Compound & Symmetry & Case & Method & Result \\
\hline
trigonal ZnPd₂Y₃ & P3̄m1, #164 & - & GAM & density of states N(E) averaged over approximately E_F ± 0.4 eV 0.798 states/eV per atom \\
cubic InPtBa₂O₆ & Fm3̄m, #225 & - & HSEsol & density of states N(E) averaged over approximately E_F ± 0.4 eV 0.521 states/eV per atom \\
orthorhombic Al₃Hf₄ & Cmmm, #65 & - & rev-vdW-DF2 & density of states N(E) averaged over approximately E_F ± 0.4 eV 0.506 states/eV per atom \\
trigonal BiSn₅Cu₄Au₂ & P3m1, #156 & neutral V_Au defect (site 1 of 2), supercell of 36 atoms & r²SCAN+SOC & density of states N(E) averaged over approximately E_F ± 0.4 eV 0.350 states/eV per atom \\
rhombohedral Al₄Ni₂CoIr & R3̄m, #166 & - & HSE & density of states N(E) averaged over approximately E_F ± 0.4 eV 0.179 states/eV per atom; spin polarization ratio near the Fermi energy 37.59 %; largest single-site spin moment (m_max) 1.573 μB \\
AlB2-type WB2 & P6/mmm & - & MS2 & density of states N(E) averaged over approximately E_F ± 0.4 eV 0.454 states/eV per atom \\
tetragonal Nb₄TiC₄ & I4/m, #87 & neutral V_Ti defect, supercell of 36 atoms & GGA-PBEsol & density of states N(E) averaged over approximately E_F ± 0.4 eV 0.345 states/eV per atom \\
Ni4BC & I422 & - & GGA-PBEsol & density of states N(E) averaged over approximately E_F ± 0.4 eV 0.589 states/eV per atom; mixing energy relative to Ni₂B and Ni₂C in the I4/mcm structure -0.779 meV/atom \\
orthorhombic Zn₃AuSr₂ & Fmmm, #69 & neutral V_Sr defect (next to 4 Au and 8 Zn), supercell of 36 atoms & r²SCAN+SOC & density of states N(E) averaged over approximately E_F ± 0.4 eV 0.585 states/eV per atom \\
InAlS2 & I4/mcm & neutral Al interstitial, 32-atom cell & HISS & density of states N(E) averaged over approximately E_F ± 0.4 eV 0.068 states/eV per atom \\
Ti₂Hf₂Se₇Te & - & neutral V_Se defect (site 3 of 7) in a sheet, supercell of 36 atoms & GGA-PBEsol & density of states N(E) averaged over approximately E_F ± 0.4 eV 0.380 states/eV per atom \\
orthorhombic Pt₃Mg & Cmmm, #65 & Ag_Pt defect (next to 4 Mg and 8 Pt), with 8.33% silver & BEEF-vdW & density of states N(E) averaged over approximately E_F ± 0.4 eV 0.612 states/eV per atom \\
Hf3Co2Cu3 & P31m & Ir substituting for Co, 1 in 6 & r²SCAN+rVV10 & density of states N(E) averaged over approximately E_F ± 0.4 eV 0.701 states/eV per atom \\
orthorhombic Sn₄Pt₃La₂Mg & C222, #21 & - & GGA-PBEsol & density of states N(E) averaged over approximately E_F ± 0.4 eV 0.407 states/eV per atom \\
Hf6RhSn2 & P-62m & Nb substituting for Hf (13-fold site), 1 in 18 & r²SCAN & density of states N(E) averaged over approximately E_F ± 0.4 eV 0.712 states/eV per atom \\
monoclinic SnGaBaSb₃ & P2₁/m, #11 & neutral V_Sb defect (next to 2 Ba, 3 Ga and 1 Sn), supercell of 24 atoms & HSE & density of states N(E) averaged over approximately E_F ± 0.4 eV 0.291 states/eV per atom \\